Computed values

crystal, space group, case, theory, result
Al5 Co4 Pt1, P4/m, -, LDA, electronic DOS in a window of about ±0.2 eV centered on the Fermi energy 0.601 states/eV per atom; spin polarization near E_F 25.81 %; max. atomic spin moment m_s 0.259 Bohr magnetons
Al4 Mo2 Pt2 Ta1, C222, at a pressure of 4 GPa, r2SCAN+SOC, electronic DOS in a window of about ±0.2 eV centered on the Fermi energy 0.710 states/eV per atom
Ag1 Ga1 Zr1, P6_3/mmc, in the unit cell of ZrCuGa, HSE06, electronic DOS in a window of about ±0.2 eV centered on the Fermi energy 0.561 states/eV per atom
ZrTiN2, C2/m, "-4.5% uniaxial strain along [100], other dimensions held", r²SCAN, electronic DOS in a window of about ±0.2 eV centered on the Fermi energy 0.362 states/eV per atom; strain energy per atom 34.27 meV atom⁻¹; applied uniaxial stress (σ > 0 for tension) -22.64 GPa
Te1 Zr2, Cmcm, (010) plane strained biaxially by -3%, rev-vdW-DF2, electronic DOS in a window of about ±0.2 eV centered on the Fermi energy 0.691 states/eV per atom
LaZn, Pm-3m, -, LDA, electronic DOS in a window of about ±0.2 eV centered on the Fermi energy 0.980 states/eV per atom; mean Fermi speed 4.504 10⁵ m/s
Au1 Co1 Cu3 In1, P3m1, -, HSE06, electronic DOS in a window of about ±0.2 eV centered on the Fermi energy 0.277 states/eV per atom; spin polarization near E_F -11.29 %; max. atomic spin moment m_s 2.020 Bohr magnetons
Sb3 Se4, R-3m, -3.6% [11-20] uniaxial strain, r2SCAN+rVV10, electronic DOS in a window of about ±0.2 eV centered on the Fermi energy 0.255 states/eV per atom
Ni1 Pd1 Sn2, P2_1/m, -, PBEsol, electronic DOS in a window of about ±0.2 eV centered on the Fermi energy 0.424 states/eV per atom
Al1 Nb1 Zn2, P4/mmm, -, WC, electronic DOS in a window of about ±0.2 eV centered on the Fermi energy 0.237 states/eV per atom; mean Fermi speed 6.603 10⁵ m/s
Hg2 In1 Y2, P4/mbm, -, PBEsol, electronic DOS in a window of about ±0.2 eV centered on the Fermi energy 0.639 states/eV per atom
PtP, R-3m, "-4.5% biaxial strain in the (0001) plane, other dimensions held", LDA, electronic DOS in a window of about ±0.2 eV centered on the Fermi energy 0.551 states/eV per atom; mean Fermi speed 5.719 10⁵ m/s
Ag3 Al2 Sr1, P6/mmm, -3% [0001] uniaxial strain, HLE17, electronic DOS in a window of about ±0.2 eV centered on the Fermi energy 0.529 states/eV per atom
Au1 Pd3 Ta4, Pm, -, LDA, electronic DOS in a window of about ±0.2 eV centered on the Fermi energy 0.710 states/eV per atom
Pb2In2S3Po2, P-3m1, -, LDA, electronic DOS in a window of about ±0.2 eV centered on the Fermi energy 0.129 states/eV per atom
Ba5In, P4/mmm, -, PBEsol, electronic DOS in a window of about ±0.2 eV centered on the Fermi energy 1.500 states/eV per atom; modulus of rigidity (Hill average) 6.90 GPa; E_Hill 16.95 GPa; stiffness matrix element C11 24.12 GPa; stiffness matrix element C12 3.23 GPa; stiffness matrix element C13 7.57 GPa
Nb1 P1 V2, Cmcm, (001) plane strained biaxially by -2%, r²SCAN, electronic DOS in a window of about ±0.2 eV centered on the Fermi energy 0.515 states/eV per atom; average in-plane stress (tensile positive) -8.325 GPa
nickel monosilicide, Pmmn, [010]–[100] shear strain: +5.4%, HSEsol, electronic DOS in a window of about ±0.2 eV centered on the Fermi energy 0.193 states/eV per atom; mean Fermi speed 7.922 10⁵ m/s
Al4 Ni1 Rh2, R-3m, (0001) plane strained biaxially by -3%, PBEsol, electronic DOS in a window of about ±0.2 eV centered on the Fermi energy 0.261 states/eV per atom; strain energy per atom 24.86 meV atom⁻¹; average in-plane stress (tensile positive) -9.605 GPa
Ag7 In1, Pmmm, in the unit cell of Ag7Al, HSE06, electronic DOS in a window of about ±0.2 eV centered on the Fermi energy 0.218 states/eV per atom
C1 Ge3 Pb2 Si2, Cmm2, -, SCAN, electronic DOS in a window of about ±0.2 eV centered on the Fermi energy 0.342 states/eV per atom
Ga2 Ir3 Nb1, P4/mmm, at a pressure of 5 GPa, vdW-DF-C09, electronic DOS in a window of about ±0.2 eV centered on the Fermi energy 0.291 states/eV per atom
As2 La2 Pt1, P6_3/mmc, (0001) plane strained biaxially by +3%, N12, electronic DOS in a window of about ±0.2 eV centered on the Fermi energy 0.083 states/eV per atom; strain energy per atom 22.91 meV atom⁻¹; average in-plane stress (tensile positive) 4.970 GPa
C3 Hf1 Si1 V3, R3m, -, PBEsol, electronic DOS in a window of about ±0.2 eV centered on the Fermi energy 0.660 states/eV per atom